- cubic copper (Fm-3m), Hf randomly substituted for Cu, 12.0 per 100 lattice sites: PBEsol typical distance from Hf to the nearest Hf 2.96 Å, typical distance from Hf to the nearest Cu 2.59 Å, typical distance from Cu to the nearest Cu 2.47 Å